Simulation summary

r2SCAN+rVV10 predicts that the reaction O-H* + HfCp(OMe)3 → O-Hf(C5H5)(OMe)2* + MeOH (HfCp(OMe)3 = (cyclopentadienyl)trimethoxohafnium) at a full inhibitor layer of butanethiol (bound by BuSH + OH* → C4H9S* + H2O; 3.3 per nm²), less one molecule per cell, on amorphous HfO2 with 6.7 OH/nm² (1.19 nm² of surface per supercell) (remark: not checked against measurements; one patch of a glass that a learned potential made) has a transition-state energy relative to the separated reactants of -0.89 eV, a transition-state energy relative to the adsorbed state of 0.67 eV, a change in transition-state energy on inhibition, inhibited minus uninhibited, most favourable site on each surface of 1.11 eV, an energy change of reaction from isolated reactants to adsorbed products of -1.19 eV and an E(separated products) − E(separated reactants) of -0.61 eV.

optB88-vdW//r2SCAN+rVV10 predicts that the reaction ZnEt2 → ZnEt* + Et* (ZnEt2 = diethylzinc) at a full inhibitor layer of aniline (bound by aniline → C6H6N* + ½ H2; 4.5 per nm²) on bare (100) face of TiN (1.78 nm² of surface per supercell) (remark: not checked against measurements) has a transition-state energy relative to the separated reactants of 1.57 eV, a transition-state energy relative to the adsorbed state of 2.13 eV, a change in transition-state energy on inhibition, inhibited minus uninhibited, most favourable site on each surface of 1.40 eV and an energy change of reaction from isolated reactants to adsorbed products of 1.50 eV.